First-principles data

Within DFT-r2SCAN, CaCo4Si6 [I-42m] is found to have an atomic volume of 14 Å3/atom. Within r²SCAN+rVV10, SrCaNiSi [R3m] is found to have an absorption cross section per unit volume of a small sphere in water from 400 to 700 nm of 44 μm²/μm³ and an absorption cross section per unit volume of a small sphere in water from 700 to 1350 nm of 7.6 μm²/μm³.